Computed values

| Crystal | Space group | System | Method | Remark | Result |
|---|---|---|---|---|---|
| β-Ga2O3(001) slab in vacuum (6 cation layers, bulk space group C2/m) | - | NH for O, 2 per face per 37 Å² cell, 2×1 periodicity, orientation indexed to a = 12.2 Å, b = 3.0 Å, c = 5.8 Å | PBEsol on r2SCAN+rVV10 geometries | not checked against measurements | surface formation energy (mean of both faces, relative to the crystal and free NH3 and H2O at 0 K) 1.43 J m-2; energy relative to the bulk β (C2/m) phase and free NH3 and H2O at 0 K 276.1 meV per cation; E_sub per O replaced by NH (referenced to the clean slab, NH3 consumed, H2O formed, negative if favored) 0.009 eV |
| InAlP2 (P-4m2) containing 1.4×10²¹ Zn atoms/cm³ in place of 12.5% of the Al atoms | - | ordered alloy, periodically repeated neutral dopants, lattice constants fixed at the undoped r2SCAN values, no SOC | TASK on r2SCAN geometries | not checked against measurements | energy of the conduction-band valley on the Γ→Z line at 0.21 of its length relative to the CB minimum, undoped host 0.113 eV; shift on doping of the conduction valley located 0.21 of the way from Γ to Z relative to the conduction band minimum -0.024 eV; energy of the conduction valley at R relative to the band edge in the undoped host 0.117 eV; change upon doping in the energy offset of the R conduction valley from the CBM -0.057 eV |
| hydroxylated (101) face of α-cristobalite SiO2 with 4.9 OH nm⁻² present as single silanols | - | band of the O-H stretch of hydrogen-bonded OH bonded to Si (2 modes per cell) at the reacting site after the step Hf-O-H* + SiH(NMe2)3 → Hf-O-SiH(NMe2)2* + HNMe2 (earlier: HfCl4 binds at O-H and loses Cl as HCl, then H2O replaces the grafted group's Cl with OH, releasing HCl (three times)), in-plane cell area of 1.6 nm² | rev-vdW-DF2 | not checked against measurements; the product may have lower forms | IR intensity per cell from the dynamic dipole normal to the surface 720 km/mol |
| Al(Me-amd)(C2H5) adsorbed on Al/Cu-terminated θ-CuAl2(101) | - | Me-amd: N,N'-dimethylacetamidinate | rev-vdW-DF2 | this method missed its lab check | ΔEf [Al(s), CH4(g), NH3(g), H2(g) reference] 3.49 eV |
| Zr–O bond cleavage in Zr(OH)2F-OZr(OH)3 (a cluster model of ZrO2) by HF together with H3O⁺ in aqueous solution | - | 3 additional explicit water molecules, 1 M preassociated etchant, incoming ligand binds to the metal first | ωB97M-V/SMD//B3LYP-D4 | this method missed its lab check; the metal has fewer neighbors than in many solids, so may react far more easily than its film; the metal may hold too few waters; ωB97M-V's barriers on metals are below measured ones; forms with a further bridge, which can be much lower, were left out | activation free energy at 25 °C (largest rise from the reactants or any earlier minimum) 52.6 kJ mol⁻¹; log10 of the Eyring rate constant per bond (s⁻¹) at 25 °C and 1 M preassociated etchant 3.6 |
| Ru(dmbd)(CO) adsorbed on Al/Ru-terminated RuAl(110) | - | dmbd: 2,3-dimethylbutadiene | optB88-vdW//rev-vdW-DF2 | the same calculation in rev-vdW-DF2 missed its lab check | ΔEf [Ru(s), CH4(g), H2O(g), H2(g) reference] 5.47 eV |
| hydroxylated monoclinic HfO2(-111), with 2.3 terminal OH and 2.3 bridging OH per nm² | - | reaction Cr(CO)6 → Cr(CO)5* + CO (neutral ligand's displacement), 1.31 nm² cell | RPBE//r2SCAN+rVV10 | not checked against measurements; a more strongly bound state lies off this path | E_ads before reaction (negative = bound) 0.50 eV |
| B replacing the dangling-bond Ge (backed by two Ge and one O) near HfO2 on Ge(001) | - | in the germanium layer, 0.3 Å away from interface 2 with HfO2, bottom (001) face | hybrid DFT (HSE06) | one site in one model | net spin polarization N↑ − N↓ in charge state 0 0.00 Bohr magnetons; nearest-neighbor distance of the B atom, to O, charge state 0 1.350 angstrom; intrinsic atomic orbital (IAO) partial charge of B in charge state 0 0.13 e |
| Ga-Zn-O in the amorphous phase (Ga:Zn at. ratio 5:1) | - | O atom (bonded to 2 Ga and 2 Zn; 3.75 Å from the defect) at an O vacancy with one H 2.4 Å away (charge -1; as H on metal; the missing O was bonded to 3 Ga; the metals nearest to the vacant site are Ga at 1.5 Å, Ga at 1.7 Å, Ga at 2.1 Å, Ga at 3.1 Å and Zn at 3.4 Å) | DFT (r2SCAN) | such values missed their lab check; a learned potential made the glass; metals trap two of the electrons; the sign means little, as η is near 1 | ¹⁷O quadrupole coupling constant (C_Q) -2.79 MHz; ηQ 0.93 |
| vacancy-mediated diffusion of substitutional Ge paired with a vacancy on the Ni sublattice along the Σ3 (111)[1-10] symmetric tilt boundary of CsCl-type NiAl | - | - | RPBE | not checked against measurements; a path might leave an antisite behind; a lower path may exist | migration barrier along [1-10] 2.11 eV; migration barrier along [11-2] 2.11 eV; lowest activation energy for migration along the boundary minus that in the bulk -0.34 eV; migration barrier in the easiest direction minus the bulk's, plus the segregation energy -1.60 eV |
| non-crystalline In–Ga–Zn oxide with [In]:[Ga]:[Zn] = 3:1:1 | - | Ga atom (bonded to 4 O; 3.92 Å from the defect) at an O vacancy (charge +2; the missing O was bonded to 4 In; nearest metals In at 2.2 Å, In at 2.5 Å, In at 2.6 Å, In at 2.7 Å and In at 3.1 Å) | DFT (r2SCAN) | not checked against measurements; a learned potential made the glass; without the cell's charged background, about 0.2 eV higher per unit of positive charge; with the core hole its sign may differ | initial-state contribution to the Ga 1s binding energy shift from the average over Ga atoms in the defect-free film -0.33 eV; initial-state Ga 1s core-level shift (CLS) from the same atom's binding energy in the pristine structure 0.05 eV |
| hydrogen-passivated Si(100)-2×1 surface with one hydrogen atom on each dimer atom | - | etch step (*Si)2(*SiH)Si(OCH3) + HCl(g) → (*Si)2SiCl(OCH3) + *SiH2 (HCl breaking the Si-Si dimer bond), simulation cell of 1.18 nm² | transition-state theory on HSE06-D3(BJ)//r2SCAN+rVV10 | r2SCAN+rVV10 missed its lab check on barriers | log₁₀[r(1 Torr, 25 °C)/s⁻¹] for reaction from the gas phase (r per free site) -14.4; log₁₀[r(1 Torr, 250 °C)/s⁻¹] for reaction from the gas phase (r per free site) -6.9; log₁₀[r(1 Torr, 600 °C)/s⁻¹] for reaction from the gas phase (r per free site) -2.8; log10(k/s⁻¹) for barrier crossing from the adsorbed state at 25 °C -10.6; log10(k/s⁻¹) for barrier crossing from the adsorbed state at 250 °C -0.6; log10(k/s⁻¹) for barrier crossing from the adsorbed state at 600 °C 4.7 |
| AlN | - | carbon–gallium complex (C_N–Ga_Al), trigonal C_3v center, charge q = -1 | DFT (r2SCAN) | - | ⟨d(C–Al)⟩ over 3 Al neighbors of the defect C 1.889 angstrom; total spin moment m_spin 0 Bohr magnetons |
| reaction Ir(cod)(Cp)* → Ir(cyclo[CCH2CH2CHCHCH2CH2CH])(Cp)* + H* on Ir(111) precovered with 7.4 O per nm² | - | 1.61 nm² cell, cod: 1,5-cyclooctadiene | optB88-vdW//rev-vdW-DF2 | the same calculation in rev-vdW-DF2 missed its lab check on clean surfaces' barriers; the barrier may be too high, as the path starts above the reactants' lowest state; any barrier to entering the layer is left out | transition-state level on the energy profile, with the gas-phase reactant as zero -0.15 eV |
| theta-Al2O3 | C2/m | nitrogen-for-oxygen substitution, oxygen site having 3 aluminum neighbours, mean distance 1.79 Å, excess of spin-up over spin-down worth 1 μB at charge 0 and 0 μB at charge -1, charge -1 relaxed to a metastable form | DD-r2SCAN | such barriers missed their lab check, and real ones can be far lower | Eb,n (classical, CC diagram, q = 0 before capture) 1.26 eV; Marcus electron-capture barrier, q = 0 1.28 eV; hole capture barrier Eb (classical, CCD, initial charge state q = -1) 2.06 eV; Marcus barrier height for hole trapping at the defect with charge -1 1.84 eV |
| the reaction NbI5* → NbI4* + I* on Si-terminated NbSi2(10-12) precovered with 3.3 N(CH3)2 per nm² | - | 1.53 nm² cell | harmonic transition-state theory on RPBE//rev-vdW-DF2 | the barrier may be too high, as the path starts above the reactants' lowest state; the saddle has no imaginary mode on a rigid slab; the surface itself rearranges; the layer rearranges into a higher form than its reference, and a lower one may exist; the search may have missed a lower arrangement of the layer; may be too fast, as any rise to the separated fragments isn't counted | decadic logarithm of the reactive sticking coefficient at 300 °C in the absence of blocking by the layer -20.8 |